DFT results

Crystal, Space group, System, Functional, Remark, Result
BaMgAs2, Fmm2, conduction electrons, HSE06 with spin–orbit coupling, -, thermopower S with 1e+18 carriers/cm³ at 900 K -47 uV/K; thermopower S with 1e+19 carriers/cm³ at 900 K -76 uV/K; thermopower S with 1e+20 carriers/cm³ at 900 K -115 uV/K
Cs2NaTlF6, Fm-3m, valence-band holes, r2SCAN with spin–orbit coupling, "The holes are so heavy that they may hop rather than move in bands, which the calculation assumes", thermopower S with 1e+18 carriers/cm³ at 900 K 917 uV/K; thermopower S with 1e+19 carriers/cm³ at 900 K 719 uV/K; thermopower S with 1e+20 carriers/cm³ at 900 K 520 uV/K; thermopower S with 1e+21 carriers/cm³ at 900 K 320 uV/K
B3 BeTe, -, valence-band holes, HSE06 with spin–orbit coupling, -, thermopower S with 1e+18 carriers/cm³ at 900 K 590 uV/K; thermopower S with 1e+19 carriers/cm³ at 900 K 393 uV/K; thermopower S with 1e+20 carriers/cm³ at 900 K 207 uV/K; thermopower S with 1e+21 carriers/cm³ at 900 K 78 uV/K
MgAsS3, C2/m, conduction electrons, HSE06 with spin–orbit coupling, -, thermopower S with 1e+18 carriers/cm³ at 900 K -712 uV/K; thermopower S with 1e+19 carriers/cm³ at 900 K -514 uV/K; thermopower S with 1e+20 carriers/cm³ at 900 K -318 uV/K; thermopower S with 1e+21 carriers/cm³ at 900 K -140 uV/K
Ag2CuSbSe4, I-42m, valence-band holes, r2SCAN with spin–orbit coupling, "The undoped crystal's own electrons and holes change the coefficient by 10 μV/K or more up to 10²⁰ per cm³ at 300 K, up to 10²¹ at 600 K and up to 10²¹ at 900 K, and the second set's often at heavier doping and lower temperature too. Those values hang on the overlap, and on giving electrons and holes the same relaxation time. r2SCAN can close a real gap", thermopower S with 1e+18 carriers/cm³ at 900 K 12 uV/K; thermopower S with 1e+19 carriers/cm³ at 900 K 13 uV/K; thermopower S with 1e+20 carriers/cm³ at 900 K 24 uV/K; thermopower S with 1e+21 carriers/cm³ at 900 K 80 uV/K
ScAs3S6, P21/m, valence-band holes, HSE06 with spin–orbit coupling, -, thermopower S with 1e+18 carriers/cm³ at 900 K 634 uV/K; thermopower S with 1e+19 carriers/cm³ at 900 K 455 uV/K; thermopower S with 1e+20 carriers/cm³ at 900 K 256 uV/K; thermopower S with 1e+21 carriers/cm³ at 900 K 56 uV/K
LiYGa4, P-6m2, holes, r2SCAN with spin–orbit coupling, "The undoped crystal's own electrons and holes change the coefficient by 10 μV/K or more up to 10²⁰ per cm³ at 300 K, up to 10²⁰ at 600 K and up to 10²⁰ at 900 K, and the second set's often at heavier doping and lower temperature too. Those values, of which some even have their sign reversed, hang on the overlap, and on giving electrons and holes the same relaxation time. r2SCAN can close a real gap. HSE06 gives these bands no gap", thermopower S with 1e+18 carriers/cm³ at 900 K -34 uV/K; thermopower S with 1e+19 carriers/cm³ at 900 K -33 uV/K; thermopower S with 1e+20 carriers/cm³ at 900 K -25 uV/K; thermopower S with 1e+21 carriers/cm³ at 900 K 41 uV/K
AlNbO4, P2/c, valence-band holes, r2SCAN with spin–orbit coupling, -, thermopower S with 1e+18 carriers/cm³ at 900 K 854 uV/K; thermopower S with 1e+19 carriers/cm³ at 900 K 655 uV/K; thermopower S with 1e+20 carriers/cm³ at 900 K 457 uV/K; thermopower S with 1e+21 carriers/cm³ at 900 K 262 uV/K